crystal & case & functional & remark & result \\
\hline
N_O with added F near the a-Al$_{2}$O$_{3}$/a-InGaZnO$_{4}$ interface & 2.5 Å from interface 1 on the amorphous InGaZnO$_{4}$ side & HISS & one site in one model; includes a wider rearrangement of the stack; not checked against measurements & energy required to remove the F atom to a free neutral atom at fixed defect charge +1 4.15 eV \\
V_O–F complex near the a-SiO$_{2}$/a-InGaZnO$_{4}$ interface & 1.6 Å from interface 1 on the amorphous SiO$_{2}$ side & r²SCAN & one site in one model; includes a wider rearrangement of the stack; not checked against measurements & detachment energy of fluorine as a free atom when the Fermi level lies at the valence band edge of amorphous InGaZnO$_{4}$ 3.99 eV; E$_{bind}$ of F (isolated-atom reference, positive = stable against loss of the atom), E$_{F}$ at mid-gap of amorphous InGaZnO$_{4}$ 4.75 eV; binding energy of F relative to a free F atom (positive if bound), Fermi level at the CBM of amorphous InGaZnO$_{4}$ 5.50 eV \\
As dangling bond (backed by one As, one Ga and one In) with added F near the interface of Al2O3 on As-terminated In0.5Ga0.5As(001) & depth 1.3 Å in In$_{0.5}$Ga$_{0.5}$As from interface 2, between its lower As-terminated (001) face and Al$_{2}$O$_{3}$ & r²SCAN & one site in one model; the site was built around H, so may be tight; a lower structure may be missing; the passivant doesn't stay bonded at the defect; the defect moves or rebonds away from this site; not checked against measurements & energy required to remove the F atom to a free neutral atom at fixed defect charge -1 4.32 eV; F binding energy E$_{b}$ (free-atom reference, E$_{F}$ at the In$_{0.5}$Ga$_{0.5}$As VBM, positive = bound) 4.32 eV; energy released on binding a free F atom with the Fermi level in the middle of the In$_{0.5}$Ga$_{0.5}$As band gap 4.37 eV; E$_{bind}$(F) (isolated-atom reference, exothermic positive, E$_{F}$ = E$_{CBM}$ of In$_{0.5}$Ga$_{0.5}$As) 4.46 eV \\
V_O–F complex near the a-Al$_{2}$O$_{3}$/a-SiO$_{2}$ interface & 1.2 Å from interface 1 on the amorphous Al$_{2}$O$_{3}$ side & HSE & one site in one model; not checked against measurements & energy required to remove the F atom to a free neutral atom at fixed defect charge +1 7.05 eV; binding energy of F relative to a free F atom (positive if bound), Fermi level at the CBM of amorphous Al$_{2}$O$_{3}$ 5.02 eV \\
a C dangling bond (backed by three Si) with added F near the interface of SiO2 on the polar faces of 4H-SiC & 0.9 Å into the 4H-SiC from interface 2, the C face, (000-1), of 4H-SiC against SiO2 & HISS & one site in one model; the site was built around H, so may be tight; a lower structure may be missing; not checked against measurements & energy required to remove the F atom to a free neutral atom at fixed defect charge 0 3.79 eV; energy gained on binding a free F atom with the Fermi level at the top of the 4H-SiC valence band 3.79 eV; fluorine binding energy referenced to the isolated atom (Fermi energy at the center of the 4H-SiC bandgap, positive if favorable) 3.79 eV; binding energy relative to an isolated F atom with the Fermi level at the conduction band minimum of 4H-SiC (positive = bound) 2.39 eV \\